DFT results

Within optB86b-vdW on r2SCAN geometries, an In-for-Ru substitution (InRu) in cubic ruthenium monosilicide (Pm-3m, No. 221) (remark: not checked against measurements; may not be converged with the cell's size) is found to have a heat of solution of indium (references: bulk In and bulk Ru) of 5.16 eV.
Within r2SCAN meta-GGA, a Sb-for-Ta substitution (SbTa) in hexagonal tantalum(III) nitride (P-6m2, No. 187) (remark: not checked against measurements) is found to have a heat of solution of antimony (references: bulk Sb and bulk Ta) of 6.11 eV.
One triplet O2 molecule in amorphous La2Si2O7 (at one cell's lowest site, centred 2.67 Å from the nearest atom of the undisturbed glass, closest contact O to O 2.65 Å) was studied in PBE0-D3(BJ) on r2SCAN+rVV10 geometries (remark: not checked against measurements; a learned potential made the glass; the search can miss sites where the gas takes an electron or reacts), where its incorporation energy E_inc (free-gas reference, negative means bound) equals 0.08 eV.
Within HSE06 on r2SCAN geometries, an extra Ge atom in silicon-rich hydrogenated amorphous silicon nitride (SiN:H) with 13% H (charge +2, Fermi level at mid-gap, mean over cells' lowest sites) (remark: not checked against measurements; the glass is a bond-switching model) is found to have a solution energy referenced to the isolated Ge atom of -0.33 eV.
Within optB86b-vdW on r2SCAN geometries, a Ca-for-Sc substitution (CaSc) in cubic AlSc (Pm-3m, No. 221) (remark: not checked against measurements) is found to have a heat of solution of calcium (references: bulk Ca and bulk Sc) of 0.73 eV.
Within DD-PBE0 on r2SCAN geometries, an extra silver atom in CH2-bridged organosilicate glass (SiCOH) with a CH2 bridge fraction of 0.25 (q = +1, EF = Eg/2 above the VBM, average of the lowest-energy sites of all cells) (remark: not checked against measurements; the glass is a bond-switching model) is found to have a solution energy referenced to the isolated Ag atom of -0.74 eV.
Be on a lattice site (BeTa) in cubic elemental tantalum (Im-3m, No. 229) was studied in optB86b-vdW on r2SCAN geometries (remark: not checked against measurements), where its Be defect formation energy (reference: elemental bulk Be) equals 1.08 eV.
Phosphorus trapped by the silicon vacancy in tetragonal moly disilicide (I4/mmm, No. 139) (P coordinated by 5 Mo and 9 Si, vacancy formation energy included, P referenced to P2 gas and removed Si to elemental Si) was studied in PBEsol on rescaled r2SCAN geometries (remark: not checked against measurements; vacancy energies converge slowly with the cell's size in this crystal), where its solution energy without ZPE correction equals -0.92 eV and its dissolution energy with r2SCAN zero-point correction equals -0.89 eV.
an extra Be atom in porous organosilicate glass (SiCOH) with two methyl groups to three Si (charge 0, mean over cells' lowest sites) was studied in PBEsol on r2SCAN geometries (remark: not checked against measurements; the glass is a bond-switching model), where its solution energy with respect to elemental bulk Be equals 0.59 eV and its solution energy referenced to the isolated Be atom equals -3.39 eV.
Within PBEsol on r2SCAN geometries, a Ta-for-Ir substitution (TaIr) in cubic AlIr (Pm-3m, No. 221) (remark: not checked against measurements) is found to have a heat of solution of tantalum (references: bulk Ta and bulk Ir) of 2.69 eV.
Cl in an interstitial position (Cl_{i}) in hexagonal AlNTi2 (P63/mmc, No. 194) (most favorable position, Cl surrounded by 2 Ti and 3 Al atoms, supplied by HCl decomposition with H2 evolution) was studied in RPBE on rescaled r2SCAN geometries (remark: not checked against measurements), where its solution energy without ZPE correction equals 3.25 eV and its dissolution energy with r2SCAN zero-point correction equals 3.26 eV.
an extra Ir atom in amorphous Hf2Si2O5N2 (charge +1, Fermi level at mid-gap, mean over cells' lowest sites) was studied in r2SCAN+rVV10 on r2SCAN geometries (remark: not checked against measurements; a learned potential made the glass), where its solution energy with respect to elemental bulk Ir equals 2.85 eV and its solution energy referenced to the isolated Ir atom equals -4.73 eV.
Within PBEsol on r2SCAN geometries, an interstitial Ge solute atom in amorphous Si:H with c_H = 10 at.% (q = 0, ensemble mean over amorphous models, lowest-energy site in each) (remark: not checked against measurements; a learned potential made the glass) is found to have a solution energy with respect to elemental bulk Ge of -0.36 eV and a solution energy referenced to the isolated Ge atom of -4.51 eV.
Within r2SCAN on r2SCAN+rVV10 geometries, one triplet O2 molecule in amorphous Hf2Si2O5N2 (at one cell's lowest site, centred 2.44 Å from the nearest atom of the undisturbed glass, closest contact O to O 2.64 Å) (remark: not checked against measurements; a learned potential made the glass; the search can miss sites where the gas takes an electron or reacts) is found to have an incorporation energy E_inc (free-gas reference, negative means bound) of 0.33 eV.
One H2O molecule in amorphous GeSe (at one cell's lowest site, centred 2.63 Å from the nearest atom of the undisturbed glass, closest contact H to Se 2.17 Å) was studied in r2SCAN+rVV10 (remark: not checked against measurements; a learned potential made the glass), where its incorporation energy E_inc (free-gas reference, negative means bound) equals -0.49 eV and its zero-point energy (ZPE) contribution to the energy of solution equals 0.08 eV.
vanadium interstitial in amorphous Ni50Zr50 (relaxed from the largest voids, site-averaged) was studied in r2SCAN meta-GGA (remark: not checked against measurements; a learned potential made the glass), where its solution energy with respect to elemental bulk V equals 0.45 eV and its saddle-point energy of the lowest-barrier hop relative to bulk V equals 1.45 eV.
Within r2SCAN meta-GGA, B in an interstitial position (B_{i}) in hexagonal zirconium (P63/mmc, No. 194) (B in its ground-state site, adjacent to 6 Zr, reference state: alpha-rhombohedral boron) (remark: this method missed its lab check on heats of solution) is found to have a solution energy without ZPE correction of -0.63 eV.
Within optB86b-vdW on r2SCAN geometries, Fe on a lattice site (FeOs) in hexagonal osmium (P63/mmc, No. 194) (remark: not checked against measurements) is found to have a Fe defect formation energy (reference: elemental bulk Fe) of 0.21 eV.
C in an interstitial position (C_{i}) in cubic metallic silver (Fm-3m, No. 225) (lowest-energy site, C coordinated by 6 Ag, C from CH4 with H2 released) was studied in RPBE on rescaled r2SCAN geometries (remark: the same calculation in r2SCAN missed its lab check on heats of solution), where its solution energy without ZPE correction equals 5.46 eV and its dissolution energy with r2SCAN zero-point correction equals 4.89 eV.
Boron trapped by the aluminum vacancy in tetragonal Al3Ru2 (I4/mmm, No. 139) (symmetry-distinct Al site of lowest energy, 4 B–Ru and 1 B–Al contacts, vacancy creation included, B via conversion of B2H6 to H2, elemental Al reservoir) was studied in r2SCAN+rVV10 on rescaled r2SCAN geometries (remark: not checked against measurements), where its solution energy without ZPE correction equals 1.41 eV and its dissolution energy with r2SCAN zero-point correction equals 1.06 eV.
A Ga-for-Mo substitution (GaMo) in cubic trimolybdenum silicide (Pm-3n, No. 223) was studied in RPBE on r2SCAN geometries (remark: not checked against measurements), where its heat of solution of gallium (references: bulk Ga and bulk Mo) equals 1.73 eV.
Boron trapped by the niobium vacancy in cubic columbium carbide (Fm-3m, No. 225) (B uptake from B2H6 with H2 evolution, at a site bordered by 3 C, counting the cost of creating the vacancy by moving one Nb to its elemental phase) was studied in r2SCAN+rVV10 on rescaled r2SCAN geometries (remark: not checked against measurements; the defect's cell may have distorted, which slightly raises its energy), where its solution energy without ZPE correction equals 4.70 eV and its dissolution energy with r2SCAN zero-point correction equals 4.37 eV.
Within r2SCAN on r2SCAN+rVV10 geometries, one HF molecule in Si30B8O72 glass (a borosilicate with cation ratio B:Si = 4:15) (site of lowest insertion energy in one supercell, nearest atom of the unperturbed glass 2.53 Å from its center, tightest contact H–O 1.62 Å) (remark: not checked against measurements; the glass is a bond-switching model) is found to have an incorporation energy E_inc (free-gas reference, negative means bound) of -0.49 eV.
One H2O molecule in amorphous phase of Nb2O5 (site of lowest insertion energy in one supercell, nearest atom of the unperturbed glass 2.4 Å from its center, tightest contact H–O 1.64 Å) was studied in r2SCAN on r2SCAN+rVV10 geometries (remark: not checked against measurements; a learned potential made the glass; for the intact gas, which may also react with the glass), where its incorporation energy E_inc (free-gas reference, negative means bound) equals -1.25 eV.